Calculated properties

compound	space group	case	functional	result	expt.
NiTeO4	P21/c	start: r²SCAN	spin-polarised G0W0 from r2SCAN (with r2SCAN+U's spin-orbit coupling added)	r2SCAN+G0W0 band gap with SOC 2.22 eV; splitting between majority- and minority-spin CBMs in r²SCAN-based G0W0 with spin-orbit interaction 0.00 eV; onset of unoccupied d states measured from the conduction band bottom (G0W0+SOC, r2SCAN starting point) 1.65 eV	-
B1 VC	-	-	anisotropic Eliashberg theory in PBEsol	Tc obtained by solving the anisotropic Eliashberg equations 16.0 K	superconducting temperature = 3.2 K (NaCl type, after C+ ion implantation)
MgCr2S4	Fd-3m	-	r2SCAN	calculated band-gap energy 1.71 eV	-
Y3SbSe2	Immm	-	r2SCAN	density 5.83 g/cm3; signed distance to the hull of all other phases (positive above) 8 meV per atom; cohesive energy 5.13 eV atom⁻¹; DOS at EF 0.42 per eV per atom	-
Cu2MgIn2S5	C2	-	HSE06	total magnetic moment per atom 0.00 μ_B/atom	-
Sc3CuAl3Si2	P-62m	-	r2SCAN	calculated band-gap energy 0.00 eV	-
Li2BaMg2Si2	R-3m	-	r2SCAN+rVV10	E_form -0.37 eV atom⁻¹	-
Fe8C	I4/mmm	-	r2SCAN	max. atomic moment 3.02 Bohr magnetons; volume magnetization μ0M 2.34 T; magnitude of the spin polarization at the Fermi level 16 %; energy advantage of parallel spin alignment over the best alternative arrangement 239 meV per magnetic atom	-